Compound, Space group, Case, Method, Remark, Result
YBiSe, P4/nmm, "(100) facet, film thickness 10.6 Å", HSE06, doubtful, density of states within about 0.2 eV of the Fermi level 0.220 states/eV per atom
Pb6STe5, P-3m1, -, PET-OMat-S (machine-learned potential), -, shear modulus (Hill average) 18.98 GPa; Young's modulus (Hill average) 48.98 GPa; elastic constant C11 63.00 GPa; elastic constant C12 23.25 GPa; elastic constant C13 31.35 GPa; elastic constant C33 52.29 GPa
Mg2NbPd3, P4/mmm, "(101) facet, film thickness 14.1 Å", optB86b-vdW, doubtful: it includes the strain energy of another functional's geometry, surface energy 1.9 J/m2
CeAl, Cmcm, "(110) facet, film thickness 8.6 Å", PBEsol, -, surface energy 1.3 J/m2
La3Pd6Zn2Al, -, "film with its surfaces parallel to the (10-10) planes, approximately 10 Å thick, indexed in the ordered unit cell, with Y on the outermost La sites", PBEsol, "doubtful: the cells may differ in a second way, such as a distortion that only some of them made, so their differences needn't come from the stated change", mean distance to the nearest neighbour 2.613 Å; height between the outermost atoms 8.543 Å; distance from a replaced site to the nearest atom of the rest of the film 2.915 Å
GaAl3P2Sb2, Cm, "Se incorporated on the P sublattice (next to 2 Al and 2 Ga), 1 of 12 replaced", PBEsol, doubtful, substitution energy 0.1 eV
Sc2RhZn, Fm-3m, -, PBEsol+DMFT, -, largest lasting moment of a d shell in the paramagnet 0.045 μB; largest instantaneous moment of a d shell 1.177 μB; mass enhancement of the quasiparticles 1.021
WMoS2Se2, -, "N incorporated on the S sublattice (next to 2 Mo and 1 W) in a sheet, 1 of 12 replaced", vdW-DF-cx, doubtful, electron affinity 5.0 eV
MgGaAlSe2STe, P1, -, mBJ, -, hole mass (harmonic mean over directions) 1.206 m_e
Y2NiZnO6, R-3, -, HISS, -, theoretical band gap 3.2 eV
ScPd2Cu, I4/mmm, "(100) facet, film thickness 4.0 Å", HSEsol, -, work function 4.0 eV
Sc2V2GeSi, P4mm, "neutral antisite Sc on the vanadium sublattice, 24-atom supercell, referenced to the pure elements", PET-OMat-S (machine-learned potential), -, formation energy 0.5 eV
Y3Pd2, P4/mbm, -, MEAM (force field), -, shear modulus (Hill average) 53.31 GPa; Young's modulus (Hill average) 134.8 GPa; elastic constant C11 159.9 GPa; elastic constant C12 59.17 GPa; elastic constant C13 76.34 GPa; elastic constant C33 119.0 GPa
hexagonal MgB2, -, "Nb incorporated on the Mg sublattice, 25% Nb doping", r2SCAN, -, density of states within about 0.4 eV of the Fermi level 0.263 states/eV per atom
Sc3RhIn3Sn2, P-62m, -, PET-OMAD-S (machine-learned potential), without LO-TO splitting, highest zone-center phonon frequency 214 cm-1
Zr4IrPtNi2Ge8, Cm, -, r2SCAN, doubtful: it includes the strain energy of another functional's geometry, energy of mixing from Zr2PtNiGe4 and Zr2IrNiGe4 in the Pm structure -3.351 meV/atom